{"formula": "low-density amorphous InGaZnO4 (4.75 g/cm³)", "case": "O vacancy (charge +1; the missing O was bonded to 1 In and 2 Ga; nearest metals In at 1.7 Å, Ga at 1.8 Å, Ga at 2.3 Å, Ga at 3.2 Å and Ga at 3.6 Å)", "xc": "hybrid DFT (HSE06)", "remark": "not checked against measurements; a learned potential made the glass", "E(q) − [E(q+1) + E(q−1)]/2 (positive means charge state q is never stable) [eV]": 0.49}